First-principles data

ordered Mg0.5Zn0.5O (space group P3m1, #156), neutral V_Mg (site 1 of 3), supercell size: 48 atoms, reference: pure elements / r²SCAN+rVV10 (remark: doubtful: it includes the strain energy of another functional's geometry) / formation enthalpy 8.38 eV
Ta4NbVN6 (space group P-6, #174) / PET-OMAD-S (machine-learned potential) / ΔHf -1.27 eV atom⁻¹
ordered Al0.4In0.4Ga0.2P (space group Pm, #6) / MACE-MPA-0+D3(BJ) (machine-learned potential) / GH 39.70 GPa / E_Hill 103.7 GPa / maximum zone-centre vibrational frequency of the computational cell 434.3 1/cm / energy relative to the composition-weighted average of In4GaP5 and Al4GaP5 in their R3m forms 3.417 meV/atom
SiGe5N8 (space group I-4) / GGA-PBE / ΔHf -0.14 eV atom⁻¹
ordered PbSn2Se1.5Te1.5 (space group P2/m, #10), (110) facet, 11.3 Å thick film / GGA-PBE / valence band maximum below the vacuum level 4.53 eV
BaTaSbO6 (space group P312, #149) / GGA-PBE / calculated minimum vertical band gap 2.774 eV
alpha-Sn (space group Fd-3m), (110) surface, 4.7 Å film, hydrogen-capped / PBEsol+D3(BJ) / calculated energy band gap 1.30 eV; vs observed: bulk Sn (α (gray tin), Fd-3m): band gap 0.0 eV (zero-gap)
Fe2Co (space group Fmmm, #69) / DFT-LDA / magnetization M 2.34 μ_B/atom
Zn2Ti3O8 (space group R-3m), (0001) surface, 14.1 Å film / GGA-PBEsol / surface energy 0.30 J m-2
ordered AlP0.75As0.25 (space group Amm2, #38), (001) biaxial strain, ε∥ = -1.2% / HSE06@PBE / calculated widest DOS gap near the Fermi level EF 1.878 eV / calculated energy of the lowest unoccupied state relative to the highest occupied state 1.878 eV
HfSTe (space group P-6m2, #187) / DFT-LDA / D(E) averaged from about 0.4 eV below to about 0.4 eV above EF 0.572 states/eV per atom
Ga2S3 (space group R-3), (11-20) surface, 9.3 Å film / r²SCAN (remark: doubtful: the cells may differ in a second way, such as a distortion that only some of them made, so their differences needn't come from the stated change) / surface energy 0.03 J m-2
ordered In0.5Al0.5BSb2 (space group Cm, #8) / GGA-PBEsol / ΔHf 0.39 eV atom⁻¹
WNi (space group P4/mmm, #123), (110) facet, 7.5 Å thick film / r²SCAN / calculated energy band gap 0.00 eV
bcc iron, Ti_Fe, sublattice concentration 1/32 / GGA-PBE (remark: doubtful) / energy of substitution -0.75 eV
lead chloride (space group Fm-3m, #225), neutral V_Pb, supercell size: 24 atoms / r²SCAN / average outward displacement of the defect's nearest neighbors 0.153 angstrom / largest displacement of a host atom 0.153 angstrom
chalcopyrite copper aluminum disulfide (space group I-42d, #122), (110) facet, 9.4 Å thick film / HSE / conduction band minimum below the vacuum level 3.85 eV
Mg2ZnO3 (space group P-3m1) / LDA (VWN) / calculated widest DOS gap near the Fermi level EF 2.723 eV / calculated energy of the lowest unoccupied state relative to the highest occupied state 2.723 eV
ordered Cd0.75Hg0.25S0.25Te0.25Se0.5 (space group Cm, #8) / GGA-PBEsol / ΔHf -0.43 eV atom⁻¹
SbAsN2, two-dimensional crystal / GGA-PBEsol / conduction band minimum below the vacuum level 3.16 eV
TiW2CN2 (space group P-6m2, #187), Mn_W, sublattice concentration 1/8 / GGA-PBEsol (remark: doubtful) / D(E) averaged from about 0.4 eV below to about 0.4 eV above EF 0.331 states/eV per atom
ordered Al0.25Ga0.75Sb0.5As0.5 (space group Fmm2, #42) / GGA-PBE / ΔHf -0.24 eV atom⁻¹
hexagonal niobium disilicide, (0001) facet, 6.6 Å thick film / RPBE (remark: doubtful: it includes the strain energy of another functional's geometry) / surface energy 2.09 J m-2
NbWS2Se2 (space group P-6m2), neutral S vacancy, 24-atom cell, from the pure elements / PBE+D3(BJ) / formation enthalpy 3.95 eV